First-principles data

Zn₄HgS₂Te₃ (space group #160) was studied in PBE0, where its computed electronic band gap equals 0.93 eV.

Within HSE06, Hg6S5Te (space group R3) is found to have a computed electronic band gap of 0.25 eV.

Fe7Sn (space group I4/mmm) was studied in MS0, where its computed electronic band gap equals 0.00 eV.

Li2AuTaSe2S2 (space group Fmm2) (on the lattice of Li2AgTaSe2S2) was studied in r²SCAN0, where its computed electronic band gap equals 2.12 eV.

TaW3 (space group Immm) (+3% biaxial strain in the (100) plane, other dimensions held) was studied in LAK, where its computed electronic band gap equals 0.00 eV.

Within RS-DDH, Rb₂SeCl₄Br₂ (space group #139) (fixed Rb₂SCl₄Br₂ cell) is found to have a computed electronic band gap of 3.57 eV.

Ti₂FeCu intermetallic (space group #123) was studied in HISS, where its computed electronic band gap equals 0.00 eV.

HfPdFeGa intermetallic (space group #119) (strained +1.2% in shear between [001] and [110]) was studied in HSE06, where its computed electronic band gap equals 0.00 eV.

Pt₂S₂SeTe (space group #1) (ordered, space group Cm, 46% unlike pairs) was studied in HSE06, where its computed electronic band gap equals 0.00 eV.

CuCN2 (space group R-3m) (-4.5% uniaxial strain along [0001], other dimensions held) was studied in PBEsol+DMFT, where its computed electronic band gap equals 0.00 eV.

Within HSE06+D3, C₂₀H₈N₂S₄ (space group #14) (pressure: 1 GPa) is found to have a computed electronic band gap of 2.62 eV.

calcium indium oxide (Ca₃In₂O₆) (space group #139) was studied in r²SCAN+rVV10, where its computed electronic band gap equals 1.50 eV.

Within HSE06, PdK₂Br₃Cl (space group #38) is found to have a computed electronic band gap of 2.71 eV.

Within r²SCAN0, Al₂Ag₂S₂TeSe (space group #1) (ordered, space group P1, 67% unlike pairs) is found to have a computed electronic band gap of 3.47 eV.

In experiments on unstrained CdTeMoO6 (tetragonal, P-421m), the band gap is 3.59 eV. Within r²SCANh, CdTeMoO₆ (space group #18) (fixed CoTeMoO₆ cell) is found to have a computed electronic band gap of 3.88 eV.

Within HSE06, ytterbium platinum boride (YbPt₃B₂) (space group #191) (remark: 4f levels left out) is found to have a computed electronic band gap of 0.00 eV.